[r2SCAN] orthorhombic Hf4CuBe2 in Cmmm, no. 65: ΔEf = 0.01 eV per atom
[r2SCAN] rhombohedral lanthanum molybdenum sulfide in R-3, no. 148: ΔEf = -1.12 eV per atom
[r2SCAN] orthorhombic mercury(II) bromide iodide in Cmc2_1, no. 36: ΔEf = -0.46 eV per atom
[r²SCAN+rVV10] rhombohedral tin triphosphide in R-3m, no. 166: ΔEf = -0.04 eV per atom
[r2SCAN] Na2V3O6 in Cm: ΔEf = -2.47 eV per atom
[r2SCAN] Ag2NiPdF6 in R-3: ΔEf = -1.57 eV per atom
[PBE] cubic YFeH3 in Pm-3m, no. 221: ΔEf = -0.41 eV per atom
[r2SCAN] tetragonal BaNiSiP2 in I-4m2, no. 119: ΔEf = -0.62 eV per atom
[PBE] BaLa2CuO5 in P4/mbm: ΔEf = -2.60 eV per atom
[r²SCAN+rVV10] cubic CdZn3S4 in P-43m, no. 215: ΔEf = -0.91 eV per atom
[r2SCAN] cubic zinc hexafluorozirconate in Fm-3m, no. 225: ΔEf = -3.48 eV per atom
[r2SCAN] LiMg2HgF6 in R-3: ΔEf = -3.15 eV per atom
[r²SCAN+rVV10] hexagonal cesium nickel bromide in P6_3/mmc, no. 194: ΔEf = -1.28 eV per atom
[r2SCAN] triclinic Tl4Pb3P4S15 in P1, no. 1: ΔEf = -0.49 eV per atom
[PBE] cubic Cs4AuI3 in Pm-3m, no. 221: ΔEf = -1.25 eV per atom
[PBE] ErFe3(BO3)4 in R32: ΔEf = -2.09 eV per atom
[r²SCAN+U] Sr2CrO3 in Immm: ΔEf = -2.72 eV per atom
[r²SCAN+U] rutile CrO2 in P42/mnm: ΔEf = -2.08 eV per atom [experimental value: formation enthalpy = -582.8 kJ/mol (298 K)]
[r2SCAN] tetragonal CaVHO2 in I4/mcm, no. 140: ΔEf = -2.27 eV per atom
[PBE] cubic TmIr3B in Pm-3m, no. 221: ΔEf = -0.68 eV per atom
[PBE] monoclinic Cs3PdSn3Bi in P2_1/m, no. 11: ΔEf = -0.37 eV per atom
[PBEsol] tetragonal Rb2KVCl5 in P4/mmm, no. 123: ΔEf = -1.73 eV per atom
[PBE] CsK2Au3Bi2 in R-3m: ΔEf = -0.40 eV per atom
[r2SCAN] orthorhombic SrCuF4 in Cmc2_1, no. 36: ΔEf = -3.01 eV per atom
[r2SCAN] Bi4O7 in P21: ΔEf = -1.17 eV per atom
[HSEsol] tetragonal K5Na3S4 in P-42m, no. 111: ΔEf = -1.14 eV per atom
[r2SCAN] KLa2CuSe6 in C2/c: ΔEf = -1.49 eV per atom
[r²SCAN+U] ZnCoF6 in R-3: ΔEf = -2.07 eV per atom
[r²SCAN+U] Li2CrO3 in C2/c: ΔEf = -2.25 eV per atom
[r2SCAN] WNiP in P4/nmm: ΔEf = -0.27 eV per atom
[r²SCAN+U] monoclinic Na2CoTcO4 in P2/m, no. 10: ΔEf = -1.73 eV per atom
[r²SCAN+U] orthorhombic NaCrF4 in Fdd2, no. 43: ΔEf = -3.03 eV per atom